Simulation summary

| crystal | symmetry | system | method | remark | result |
|---|---|---|---|---|---|
| hexagonal cadmium selenide | - | interstitial Li | HSE06 | a lower state may be missing; this method missed its lab check | max. stable charge state q 1 e; lowest stable net charge 0.00 e |
| Al3 Ru2 | I4/mmm, tetragonal | Al-site Ge, most favorable crystallographically distinct site, rich conditions limited only by the pure elements or spontaneous vacancies, no other intermetallics or compounds included | r2SCAN | not checked against measurements | solution energy of Ge under Ru-rich conditions, relative to bulk Ge -0.64 eV; solution energy of Ge under Al-rich conditions, relative to bulk Ge 0.63 eV |
| c-silicon | - | interstitial Si, M_tot = 0 μ_B at q = +2, M_tot = 1 μ_B at q = +1 | r2SCAN | one charge is never the lowest (negative U); such energies were too low in their lab check | vertical photoionization energy for electron emission from charge state +1 0.71 eV; vertical emission energy for radiative hole capture at charge state +1 0.06 eV |
| reaction MoO(Cp)* → MoO* + (Cp)* on Mo(321) | - | - | harmonic transition-state theory on r2SCAN+rVV10//rev-vdW-DF2 | the same calculation in rev-vdW-DF2 missed its lab check on barriers; an adsorbate's ring lies on the surface, and has nearly left its metal | log₁₀ of the forward rate constant k_f (s⁻¹) at 200 °C 8.2; log₁₀ of the forward rate constant k_f (s⁻¹) at 300 °C 9.0; log₁₀ of the forward rate constant k_f (s⁻¹) at 400 °C 9.6 |
| a-In-Ga-O (cation ratio In:Ga = 2:1) | - | H atom (neighbours Ga at 1.58 Å (which has 3 O), In at 2.20 Å (5 O); nearest O at 2.54 and 2.65 Å; H at 2.15 Å) at an O vacancy holding two H (charge 0; as two H on metals; the missing O was bonded to 2 In and 2 Ga; nearest metals Ga at 2.0 Å, Ga at 2.0 Å, In at 2.6 Å, In at 2.6 Å and Ga at 3.5 Å) | r2SCAN | such values missed their lab check, which had only other elements; a learned potential made the glass | quadrupolar coupling C_Q(²H) 0.080 MHz; quadrupolar asymmetry parameter η_Q 0.11 |
| amorphous indium gallium zinc oxide with an atomic ratio of In:Ga:Zn = 1:4:1 | - | Zn atom (bonded to 4 O at 1.93 to 2.00 Å), pristine structure from quench run 4 | HSE06 on r2SCAN geometries | such values missed their lab check; a learned potential made the glass | ⁶⁷Zn quadrupolar coupling constant C_Q -19.6 MHz |
| amorphous In-Zn oxide (In:Zn = 2:1) | - | In atom (with a share of the trapped electrons; neighbours O at 2.11, 2.21, 2.27 and 2.52 Å; nearest metal In at 2.86 Å; 1.65 Å from the defect) at an O vacancy (charge 0; the missing O was bonded to 3 In and 1 Zn; nearest metals In at 1.6 Å, Zn at 1.8 Å, In at 2.0 Å, In at 2.9 Å and In at 3.7 Å) | r2SCAN | a learned potential made the glass; includes a lasting rearrangement of the glass | Δn_s in the atomic sphere relative to the same atom without the defect 0.19 |
| PZT 50/50 | R3m, rhombohedral | Ti-site Ir, optimal growth conditions for doping, Ir at 0 eV and Ti at -7.22 eV on a chemical-potential scale where the pure elements are 0 | r2SCAN with HSE06 band edges | an unsure finite-size correction; not checked against measurements | formation energy E_f of the defect with charge +5 for a Fermi level at the top of the valence band -2.43 eV |
| amorphous indium gallium zinc oxide with an atomic ratio of In:Ga:Zn = 5:1:6 | - | O atom (bonded to 3 In and 1 Zn; 3.54 Å from the defect) at interstitial H (charge +1; as a hydroxyl; nearest metals Zn at 2.4 Å, In at 2.5 Å, In at 2.6 Å, In at 2.7 Å and In at 3.0 Å) | r2SCAN | not checked against measurements; a learned potential made the glass; the structure isn't a minimum in HSE06; without the cell's charged background, about 0.2 eV higher per unit of positive charge; with the core hole its sign may differ | O 1s binding energy shift in the initial-state approximation, relative to the O mean in the pristine film -0.01 eV; O 1s binding energy shift without final-state effects, relative to the same atom in the absence of the defect 0.24 eV |
| amorphous Al2O3 on an amorphous In3GaZn2O8 substrate | - | O atom (bonded to 1 Zn at 1.98 Å and 3 In at 2.11 to 2.34 Å; 4.7 Å from the defect's centre; 2.4 Å into the amorphous In3GaZn2O8 from the interface) at an O vacancy (charge 0; 5.2 Å into the amorphous In3GaZn2O8 from the interface) in a stack | r2SCAN ΔSCF on HSE06 geometries | atoms' shifts narrowly missed their lab check; one small model of the interface | O 1s binding energy shift with respect to the same atom without the defect 0.37 eV |
| unsupported 8-cation-layer HfO2 (100) slab cleaved from the tetragonal P42/nmc phase | - | bare surfaces, 2 × 1 lateral supercell, indices for lattice parameters 3.6, 3.6 and 5.2 Å | r2SCAN+rVV10 | not checked against measurements; it may have no barrier to the lower form; only metastable | cation interlayer distance d_7,8, counted from the higher-vacuum-level face 1.512 Å |
| the reaction Rh(acac)(cod)* → Rh(acac)* + cod* on Rh(111) precovered with 0.6 acac per nm² | - | 1.57 nm² cell, acac: acetylacetonate, cod: 1,5-cyclooctadiene | harmonic transition-state theory on optB88-vdW//rev-vdW-DF2 | the same calculation in rev-vdW-DF2 missed its lab check on clean surfaces' barriers; DFT didn't follow the whole path; may be too fast, as any rise to the separated fragments isn't counted | log₁₀ of the forward rate constant k_f (s⁻¹) at 200 °C -3.1; log₁₀ of the forward rate constant k_f (s⁻¹) at 300 °C 0.1; log₁₀ of the forward rate constant k_f (s⁻¹) at 400 °C 2.3; decadic logarithm of the reactive sticking coefficient at 300 °C in the absence of blocking by the layer 0.0 |
| bixbyite dysprosium(III) oxide | - | Dy-site K, substitutional site 8a, coordination number 6 with O ligands, mean bond length at the site 2.28 Å | r2SCAN with HSE06 band edges | a further charge may be stable | max. stable charge state q 0.00 e; lowest stable net charge -2 e |
| hexagonal gallium(III) nitride | - | pair made of interstitial N and Ga-site B, charge +3, Cs symmetry, local vibrational mode: the 9th highest of 13, mostly of atoms other than the defect's N and B, in a phonon gap | r2SCAN | its lab check passed, but had no case like this | harmonic vibrational wavenumber 449 cm-1; harmonic LVM frequency (defect nitrogen as ¹⁵N instead of ¹⁴N) 448 cm-1 |
| HfF4(100) carrying one additional HfF4 formula unit | - | reaction Hf* + CO(g) → Hf(CO)* at the added Hf atom (originally bonded to 6 F), surface area of 1.52 nm² per cell | HSE06-D3(BJ)//r2SCAN+rVV10 | not checked against measurements | ΔE of ligand uptake -0.52 eV |
| Nb3Al | Pm-3n | free-standing 0.86 nm diameter [110] nanowire, 24 atoms per repeat, as Al6Nb18 | PBEsol on rescaled r2SCAN geometries | functionals differ widely on its moments | density of states at the Fermi level 1.05 states/(eV atom) |
| gallium vacancy in the vicinity of the interface between a pseudomorphic Al0.25Ga0.75N layer and GaN(0001) | - | 4.2 Å into the Al0.25Ga0.75N from interface 1, the Ga face, (0001), of GaN against Al0.25Ga0.75N | HISS | one site in one model; a metastable level in HSE06; the defect moves or rebonds away from this site; the same calculation in HSE06 missed its lab check | +3/+2 CTL relative to the GaN VBM 1.39 eV |
| a-In-Ga-O (cation ratio In:Ga = 1:2) | - | O atom (neighbours Ga at 1.86 Å (which has 4 O), Ga at 1.90 Å (5 O), In at 2.07 Å (5 O); 3.8 Å from the defect) at an O vacancy (charge 0; the missing O was bonded to 1 In and 2 Ga; nearest metals Ga at 1.7 Å, In at 1.8 Å, Ga at 2.4 Å, Ga at 3.4 Å and Ga at 3.4 Å) | r2SCAN | not checked against measurements; a learned potential made the glass; it may ionize in a larger cell; with the core hole its sign may differ | O 1s binding energy shift in the initial-state approximation, relative to the O mean in the pristine film 0.27 eV; O 1s binding energy shift without final-state effects, relative to the same atom in the absence of the defect 0.41 eV |
| clean Cu(100) surface | - | Cl atom (bonded to 4 Cu of the surface) of adsorbed atomic Cl, θ = 0.99 nm⁻² | PBEsol ΔSCF on r2SCAN+rVV10 geometries | - | E_B(Cl 2p3/2) (E_F = 0, calibrated to one experimental line) 198.75 eV |
| alpha-quartz silicon dioxide | - | pair made of O-site N and Si-site Hf, most stable configuration of each charge state | HSE06 | the supercell may bias an open shell's anisotropy; not checked against measurements | lowest diagonal component of the elastic dipole tensor in its principal axes, for charge state +1 and a Fermi level at the valence band edge (positive if it swells the crystal) -7.9 eV; elastic dipole P_mid (intermediate eigenvalue, positive for outward expansion of the crystal), charge +1, E_F = VBM 1.6 eV; largest eigenvalue of the defect force-dipole tensor at charge +1, with the Fermi level at the valence band edge (positive when the defect expands the lattice) 12.5 eV |
| uncovered alpha-Al2O3(0001) surface | - | recoil ejection of O from the surface, θ = 50° from the outward normal, φ random over open azimuths, O with 3 O-Al surface bonds sitting 0.14 Å beneath the highest atom, E_R = 15.08 eV, 1.37 nm² cell, T = 0 K, one trajectory | r2SCAN molecular dynamics | - | normal component of the O kinetic energy after 52.49 fs 2.31 eV; normal component of the O kinetic energy after 61.26 fs 2.10 eV; normal component of the O kinetic energy after 71.9 fs 1.94 eV |
| bare 4H-polytype SiC(11-20) | - | surface Si atom (bonded to 3 C, and to O of the adsorbate; 0.1 Å below the adsorbate-free surface's top heavy atom) beside intact adsorbed MeOH, θ = 0.93 nm⁻² | r2SCAN+rVV10 | at best metastable, as a reacted form is lower | d_min(Si–C) 1.80 Å; maximum Si–C bond length 1.88 Å; length of the Si-O bond to the adsorbed species 1.81 Å |
| metal-insulator-metal stack (amorphous SiO2, W(110) electrodes, O excess of 1.8 atoms/nm²) | - | O atom (bonded to 1 Si at 1.66 Å and 3 W at 2.12 to 2.34 Å; 2.8 Å from the defect's centre; 1.5 Å outside the electrode's outer plane) at interstitial O (1.2 Å outside the electrode's outer plane) in a stack | PBEsol ΔSCF on r2SCAN geometries | atoms' shifts narrowly missed their lab check; one small model of the interface; the stack has a lower, rebuilt form | O 1s binding energy shift with respect to the same atom without the defect -0.12 eV; initial-state component of the O 1s CLS vs. the same atom in the defect-free cell -0.14 eV; core-hole screening contribution to the O 1s shift with respect to the same atom in the absence of the defect 0.02 eV |
| parallel heterobilayer of CdCl2 on ZrSe2 with AbC AbC stacking | - | bottom-up stacking notation, uppercase anions, strained into a commensurate 1×1 cell | LDA | not checked against measurements | calculated bandgap 0.3 eV |